{"formula": "Sr4RhO6", "sg": "R-3c, rhombohedral", "xc": "r2SCAN", "mean electron mass [electron masses]": 5.40}
{"formula": "Ni14RhAu", "sg": "Amm2, orthorhombic", "xc": "r2SCAN", "energy of formation [eV per atom]": 0.07}
{"formula": "Y8SnAs3Te4", "sg": "R-3m, rhombohedral", "xc": "r2SCAN+rVV10", "mean Bader basin volume (Y) [Å³]": 16.5, "mean Bader basin volume (Sn) [Å³]": 39.8, "mean Bader basin volume (As) [Å³]": 34.8, "mean Bader basin volume (Te) [Å³]": 40.5}
{"formula": "SrCa6O(PO4)4", "sg": "R-3m", "xc": "r2SCAN", "bulk modulus [GPa]": 100}
{"formula": "Cr2ZrO8", "sg": "Pmn21, orthorhombic", "xc": "r2SCAN", "energy above hull [meV/atom]": 0.0, "cohesive energy [eV/atom]": 5.48, "density [g/cm³]": 2.81}
{"formula": "C5H6Br2N2", "sg": "Cmce, orthorhombic", "xc": "r2SCAN+rVV10 shifted to the HSE06 gap", "onset of direct absorption at 1 per μm [eV]": 3.93, "computed onset above band gap [eV]": 0.10, "onset of direct absorption at 10 per μm [eV]": 4.16, "direct absorption at 589 nm [per μm]": 0.00, "efficiency of an ideal solar cell 0.5 μm thick by direct absorption [%]": 0.1}
{"formula": "Mn2VTe4", "sg": "C2/m, monoclinic", "xc": "r2SCAN", "site moments (Mn) [μB]": 4.22, "site moments (V) [μB]": 2.42}
{"formula": "YMnCoGe2", "sg": "I-4m2, tetragonal", "xc": "r2SCAN", "electrons per atom (filled shells, Ge 4s)": 1.4, "band centre from the Fermi level (filled shells, Ge 4s) [eV]": -9.50, "electrons per atom (filled shells, Ge 4p)": 3.2, "band centre from the Fermi level (filled shells, Ge 4p) [eV]": -3.52}
{"formula": "inverse Heusler Mn2NiGa", "sg": "F-43m", "xc": "r2SCAN", "mean Bader charge (Mn) [e]": 0.37, "mean Bader charge (Ni) [e]": -0.56, "mean Bader charge (Ga) [e]": -0.18}
{"formula": "CaNb(BO3)2", "sg": "R-3", "xc": "r2SCAN", "electron density of states mass [m_e]": 9.0, "effective density of conduction states at 300 K [per cm³]": 6.8e+20, "distance to the next conduction band of its spin [eV]": 0.04, "distance to the conduction bottom of the other spin [eV]": 0.38, "hole mass [m_e]": 13, "hole density of states mass [m_e]": 10}
{"formula": "C10H10F6N2Ti", "sg": "Ibam, orthorhombic", "xc": "r2SCAN", "r2SCAN gap without the coupling [eV]": 3.77}
{"formula": "Pd6Bi2P", "sg": "Fm-3m, cubic", "xc": "r2SCAN", "mean Bader basin volume (Pd) [Å³]": 17.4, "mean Bader basin volume (Bi) [Å³]": 21.8, "mean Bader basin volume (P) [Å³]": 11.8}
{"formula": "Sr3Al2Ge2", "sg": "Immm, orthorhombic", "xc": "r2SCAN", "permittivity at 633 nm (ε1)": 11, "permittivity at 633 nm (ε2)": 14}
{"formula": "YGa2Bi", "sg": "P4/mmm", "xc": "r2SCAN", "computed band gap with spin-orbit coupling [eV]": 0.00}
{"formula": "CrRh4AgGa2", "sg": "P4/mmm, tetragonal", "xc": "r2SCAN", "nearest neighbours (Cr–Rh) [Å]": 2.58, "nearest neighbours (Rh–Ga) [Å]": 2.58, "nearest neighbours (Rh–Ag) [Å]": 2.69}
{"formula": "Hf2FeAl3", "sg": "P63/mmc, hexagonal", "xc": "r2SCAN", "nearest neighbours (Fe–Al) [Å]": 2.58, "nearest neighbours (Hf–Al) [Å]": 3.00}